Simulation summary

formula; symmetry; system; functional; remark; result
La5Ni2Sb; Fmmm; Bi substituting for Sb, 1 in 4; SOGGA; -; density of states within about 0.4 eV of the Fermi level 1.248 states/eV per atom
ZrPt12In3; P4/mmm; Al substituting for In (site 2 of 2), 1 in 6; DFT (PBEsol); -; density of states within about 0.4 eV of the Fermi level 0.567 states/eV per atom
rock-salt YP; -; -; DFT-LDA; -; density of states within about 0.4 eV of the Fermi level 0.117 states/eV per atom
Fe2AlGe; P4/mmm; neutral Al-on-Ge antisite, 32-atom cell; MS-B86bl; -; "density of states within about 0.4 eV of the Fermi level 0.733 states/eV per atom; spin polarisation near the Fermi level -30.97 %; largest spin moment on one atom 0.376 μB"
AgAu2InSb2; P-4m2, #115; -; r2SCAN+SOC; -; density of states within about 0.4 eV of the Fermi level 0.336 states/eV per atom
Hf3Zn3N; Fd-3m, #227; strontium substituting for hafnium, site fraction 1/12; DFT (PBEsol); doubtful: the average over energy may be far from the value at the Fermi level itself, and can even change the other way; density of states within about 0.4 eV of the Fermi level 0.560 states/eV per atom
La2Cu4ZnSi3; C222; As substituting for Si (4-fold site), 1 in 9; HSE06 hybrid DFT; -; density of states within about 0.4 eV of the Fermi level 0.327 states/eV per atom
Fe7CoB4; Amm2; -; r2SCAN meta-GGA; -; "density of states within about 0.4 eV of the Fermi level 0.482 states/eV per atom; spin polarisation near the Fermi level -47.25 %; largest spin moment on one atom 2.665 μB"